Calculated properties

Q: What does r²SCAN+U give for Fe3O2(BO3) in P2/m?
A: The formation energy is -1.91 eV/atom.

Task: estimate the hybrid DFT (HSE06) result for CsTl2LaF6 (cesium thallium lanthanum fluoride) in P-3m1.
Answer: volume 21.9 Å³/atom

Task: estimate the r²SCAN+rVV10 result for Ba2HgAs2 in Cmc21.
Answer: formation energy -1.09 eV/atom

Q: What does DFT (r2SCAN) give for Fe7RhN in I-4m2?
A: The volume is 11.7 Å³/atom.

Task: estimate the r²SCAN, harmonic result for NaZnSb (sodium zinc antimonide) in P6_3/mmc (element: Na).
Answer: root-mean-square displacement of Na along one axis at 298 K by r2SCAN 0.181 Å

Task: estimate the DFT (r2SCAN) result for Nd2Cu2O5 (neodymium copper oxide) in Pbam.
Answer: density 7.65 g/cm³ and energy above competing phases 33 meV/atom

Task: estimate the DFT (r2SCAN) result for K3Zn2Fe2S6 (potassium zinc iron sulfide) in C2/m.
Answer: formation energy -1.03 eV/atom

Task: estimate the r²SCAN+rVV10 result for CsMgFeS3 (cesium magnesium iron sulfide) in C2/m.
Answer: net magnetic moment 0.00 μB/atom